According to r2SCAN with a full core hole, an O atom (neighbours Ga at 1.83 Å (which has 4 O), Zn at 1.88 Å (3 O), Zn at 1.90 Å (3 O); 3.28 Å from the defect) at an O vacancy (charge 0; the missing O was bonded to 1 In and 2 Zn; nearest metals In at 1.7 Å, Zn at 1.7 Å, Zn at 2.9 Å, Ga at 3.1 Å and Ga at 3.3 Å) in amorphous InGaZnO4 of low density (5.24 g/cm³) (1 eV broadening, energy scale calibrated to ZnO's measured peak) (remark: not checked against measurements; a learned potential made the glass) has an O K-edge absorption cross section at the 1st of 3 peaks of 1.30 Mb, an O K-edge XAS peak cross-section (peak 2 of 3) of 0.95 Mb and an O K-edge XAS peak height (absolute cross section, 3rd of 3 peaks) of 0.59 Mb.
According to r2SCAN with half a core hole, an O atom (neighbours Ga at 1.82 Å (which has 4 O), Ga at 1.96 Å (5 O), In at 2.09 Å (5 O)) in amorphous phase of In-Ga-Zn-O with 4:2:3 cation stoichiometry (quenched, defect-free, sample ID 5, 1 eV broadening applied, energy calibrant: measured ZnO peak) (remark: not checked against measurements; a learned potential made the glass) has an O K-edge absorption cross section at the 1st of 2 peaks of 1.23 Mb and an O K-edge XAS peak cross-section (peak 2 of 2) of 0.93 Mb.
At the r2SCAN with a full core hole level, an O atom (neighbours Ga at 1.88 Å (which has 4 O), In at 2.22 Å (6 O), In at 2.23 Å (6 O), In at 2.35 Å (6 O)) in amorphous In-Ga-Zn oxide (In:Ga:Zn = 3:2:1) (defect-free, quenched sample 1, 1 eV broadening, energy scale calibrated to ZnO's measured peak) (remark: not checked against measurements; a learned potential made the glass) shows an O K-edge absorption cross section at the 1st of 2 peaks of 1.33 Mb and an O K-edge XAS peak cross-section (peak 2 of 2) of 0.78 Mb.
At the r2SCAN with half a core hole level, an O atom (neighbours Zn at 1.96 Å (which has 4 O), Zn at 2.00 Å (4 O), Zn at 2.12 Å (5 O), In at 2.23 Å (6 O)) in non-crystalline In-Zn oxide of metal composition In:Zn = 1:2 (quenched, defect-free, sample ID 4, 1 eV broadening applied, energy calibrant: measured ZnO peak) (remark: not checked against measurements; a learned potential made the glass) shows an O K-edge absorption cross section at the 1st of 2 peaks of 1.22 Mb and an O K-edge XAS peak cross-section (peak 2 of 2) of 0.95 Mb.